DFT results

| Crystal | Space group | Case | Method | Remark | Result |
|---|---|---|---|---|---|
| gas-phase ion-pair formation e⁻ + GeMe3(NHMe) → GeMe3⁻ + NHMe⁺ (rearranged) + e⁻ | - | - | ωB97M-V//ωB97X-D3(BJ) | not checked against measurements | thermochemical threshold energy at 0 K 8.20 eV |
| a-In-Zn-O (cation ratio In:Zn = 1:1) | - | O atom (bonded to 1 In and 2 Zn at 1.91 to 2.16 Å), defect-free, quenched sample 4 | LAK on r2SCAN geometries | such values missed their lab check; a learned potential made the glass | quadrupole coupling C_Q of ¹⁷O 3.59 MHz |
| alpha-elemental tantalum | - | substitutional beryllium dopant | DFT (r2SCAN) | the same calculation in PBEsol missed its lab check | relaxation volume -6.8 Å³; slope of the formation energy with tensile biaxial strain in the (110) plane 82 meV/%; slope of the formation energy with tensile strain under uniaxial stress along [100] 21 meV/% |
| amorphous mixed oxide of indium, gallium and zinc in the atomic proportions 3:1:1 | - | O atom (of those within 4 Å) whose 1s level changes most at an O vacancy (charge +2) | r2SCAN with a full core hole | such values missed their lab check; a learned potential made the glass; some sites aren't minima in HSE06; some sites include a lasting rearrangement of the glass | shift of the onset of the O K-edge absorption (relative to the same atom without the defect, mean over 16 sites) -0.12 eV; shift of the onset of the O K-edge absorption (relative to the same atom without the defect, lowest of 16 sites) -0.75 eV; shift of the onset of the O K-edge absorption (relative to the same atom without the defect, highest of 16 sites) 0.32 eV; scatter (1σ) of the shift of the onset of the O K-edge absorption (over 16 sites) 0.32 eV; shift of the onset of the O K-edge absorption (relative to the same atom without the defect, mean over the 3 sites where it's bonded to 2 In and 1 Ga) 0.00 eV; shift of the onset of the O K-edge absorption (relative to the same atom without the defect, mean over the 3 sites where it's bonded to 3 In) -0.16 eV |
| YAG (Y3Al5O12) | Ia-3d | interstitial Na | r2SCAN with HSE06 band edges | a lower state may be missing; a further charge may be stable | highest stable charge 1 e; lowest stable charge 0.00 e |
| dissociative electron attachment to gas-phase AgCl(PH3) producing AgCl⁻ and PH3 | - | - | r2SCAN-D4//ωB97X-D3(BJ) | not checked against measurements | thermochemical threshold energy at 0 K -0.16 eV |
| near-interface O vacancy in the nitrided SiO2/4H-SiC system on the polar (0001) and (000-1) faces | - | 2.3 Å into the amorphous SiO2 from interface 2, the C face, (000-1), of 4H-SiC against nitrided SiO2, at a site bonded to 2 Si, Fermi level at the VBM of 4H-SiC, against O2 molecules | hybrid DFT (HSE06) | one site in one model; not converged with the cell's size; not checked against measurements | formation energy (charge +2) 3.46 eV |
| α-cristobalite SiO2(101) with 2.4 OSiMe3 and 2.4 OH per nm² | - | F atom (bonded to Si of the surface; one of 2 alike) of reacted ClF3 (split into CH3Cl (with CH3 from the slab, with no bond to the surface), CH3F (with CH3 from the slab, with no bond to the surface) and 2 × F (on Si)), coverage 0.61 per nm² | HSE06 ΔSCF on r2SCAN+rVV10 geometries | not checked against measurements; one of several forms of this termination; other products may be lower | core-level F 1s binding-energy shift (relative to F bonded to Cl in gaseous ClF3, the mean over its unlike such atoms) -2.22 eV |